crystal, symmetry, case, theory, remark, result
tetragonal TaP, I41md, "free-standing [110] nanowire (d = 1.57 nm), modeled as a periodic Ta29P29 cell of 58 atoms", RPBE on rescaled r2SCAN geometries, partly reconstructed from the ideal cut, "electronic density of states at the Fermi energy, N(E_F) 0.464 states/(eV atom)"
Cu, Fm-3m, "randomly placed Nb atoms on Cu sites, 2.9 per 100 lattice sites", GGA-PBEsol, -, "electronic density of states at the Fermi energy, N(E_F) 0.35 states/(eV atom)"
orthorhombic TiSi2, Fddd, "unsupported 1.24-nm-thick nanosheet with (010) faces, made, 18-atomic-layer slab, a shortest and c longest, Si termination on both sides, each cut 0.72 Å above the next Ti plane, ordered Cl overlayer adsorbed on the top side at a coverage of 4.9 atoms nm⁻²", r²SCAN, -, density of states at the Fermi energy per conductor atom 0.369 states/(eV atom)
Pt2Al3, P-3m1, "free-standing 1.48 nm thick (01-12) film, 21 atomic layers", PBEsol on rescaled r2SCAN geometries, -, "electronic density of states at the Fermi energy, N(E_F) 0.308 states/(eV atom)"
cubic PtAl, P213, "unsupported 0.73-nm-thick nanosheet with (100) faces, made, 6 atomic layers, both surfaces ending in Al/Pt, truncated 0.92 Å above the next Al/Pt layer, ordered top-side N adsorbate layer, 4.2 × 10¹⁴ atoms/cm²", PBEsol on rescaled r2SCAN geometries, -, density of states at the Fermi energy per conductor atom 0.326 states/(eV atom)
cubic Rh, Fm-3m, "tantalum atoms randomly occupying rhodium lattice sites, N_defects/N_sites = 2.9/100", LDA on PBEsol geometries, -, "electronic density of states at the Fermi energy, N(E_F) 1.2 states/(eV atom)"
cubic TiN, Fm-3m, "unsupported 1.06-nm-thick nanosheet with (100) faces, made, slab of 5 atomic layers, ordered F adlayer (5.6 atoms/nm²) on the top surface", r²SCAN, -, density of states at the Fermi energy per conductor atom 0.453 states/(eV atom)
orthorhombic ZrSi2, Cmcm, "fluorine atoms randomly occupying silicon lattice sites, defect-to-lattice-site ratio 5.9:100, corresponding to 9% of the silicon positions", r2SCAN on PBEsol geometries, many defects may have changed form on relaxing, "electronic density of states at the Fermi energy, N(E_F) 0.27 states/(eV atom)"